Computed values

[DFT-HSE06] MgHg2ZnTe4 [Pmm2, orthorhombic]: calculated E_g (direct) = 1.125 eV
[rev-vdW-DF2] AgH4WNSe4 [I-4, tetragonal]: formation energy per atom = -0.27 eV atom⁻¹
[DFT-PBEsol] Ti2NbCrC3 [Cm, monoclinic]: mean distance d_avg of the 4 nearest atoms from the Cr site = 1.994 angstrom
[PET-OMat-S (machine-learned potential)] NiRu3Co2 [Amm2, orthorhombic], +4.5% isotropic strain within the (100) plane: volume = 13.1 Å³ per atom
[DFT (LDA)] Co2CuAl [P4/mmm, tetragonal] (remark: doubtful: it includes the strain energy of another functional's geometry): formation energy per atom = -0.16 eV atom⁻¹
[DFT-r2SCAN] Rb2LiAuH6 [I4/mmm, tetragonal]: volume = 16.0 Å³ per atom
[DFT-r2SCAN] Pt3TeSSe4 [P3m1, trigonal] (remark: doubtful: it includes the strain energy of another functional's geometry): formation energy per atom = -0.42 eV atom⁻¹
[LAK] chalcopyrite MgSiP2, -4.5% [110] uniaxial strain, lateral dimensions fixed: conduction-band effective mass = 0.36 m₀
[AK13] InSc2AlO5 [P3m1, trigonal]: R(589 nm) = 13.49 %, refractive index at 589 nm = 1.207, extinction coefficient at 589 nm = 0.843, refractive index at 193 nm = 2.429, extinction coefficient at 193 nm = 1.067
[DFT-r2SCAN] Fr4ZnP2 [R-3m, rhombohedral], in the Fr4CdP2 lattice: VRH shear modulus G = 5.55 GPa, VRH Young's modulus = 14.22 GPa, single-crystal elastic constant C11 = 19.80 GPa, single-crystal elastic constant C12 = 8.87 GPa, single-crystal elastic constant C13 = 4.65 GPa
[r2SCAN+rVV10] Zr2VS4Se2 [P3m1, trigonal]: net magnetic moment μ = 0.11 Bohr magnetons per atom
[DFT (LDA)] Pd3Si4 [R-3m, rhombohedral]: DOS near E_F (about ±0.2 eV) = 0.346 states/eV per atom